Computed values

We ran HSE06 on r²SCAN geometries on an O atom (bonded to 1 In and 3 Ga; 3.20 Å from the defect) at an O vacancy (charge +2; the missing O was bonded to 3 Ga; nearest metals Ga at 1.6 Å, Ga at 2.3 Å, Ga at 3.0 Å, Ga at 3.2 Å and Ga at 3.3 Å) in amorphous multicomponent oxide with In, Ga and Zn cations in a mole ratio of 1:4:1 (remark: such values missed their lab check; a learned potential made the glass; includes a lasting rearrangement of the glass) and found that its C_Q (e²qQ/h) of ¹⁷O is -3.65 MHz.
We ran LAK on r²SCAN geometries on an O atom (bonded to 2 Ga and 1 Zn; 3.24 Å from the defect) at an O vacancy with one H 2.8 Å away (charge -1; as H on metal; the missing O was bonded to 3 Ga; the metals nearest to the vacant site are Ga at 1.5 Å, Ga at 1.6 Å, Ga at 2.3 Å, Ga at 2.9 Å and Ga at 3.1 Å) in a-Ga-Zn-O (cation ratio Ga:Zn = 5:1) (remark: such values missed their lab check; a learned potential made the glass; metals trap two of the electrons) and found that its C_Q (e²qQ/h) of ¹⁷O is 4.39 MHz.
We ran r2SCAN meta-GGA on an O atom (bonded to 2 In and 2 Zn at 2.00 to 2.21 Å) in amorphous multicomponent oxide with In, Ga and Zn cations in a mole ratio of 2:3:1 (defect-free, quenched sample 5) (remark: such values missed their lab check; a learned potential made the glass) and found that its C_Q (e²qQ/h) of ¹⁷O is 2.05 MHz and its electric-field-gradient (EFG) asymmetry η is 0.36.
When an O atom (bonded to 2 In and 1 Ga at 1.90 to 2.21 Å) in a-In-Ga-O (cation ratio In:Ga = 2:1) (defect-free, quenched sample 3) is calculated with r2SCAN meta-GGA (remark: such values missed their lab check; a learned potential made the glass), the C_Q (e²qQ/h) of ¹⁷O is 4.52 MHz and the electric-field-gradient (EFG) asymmetry η is 0.73.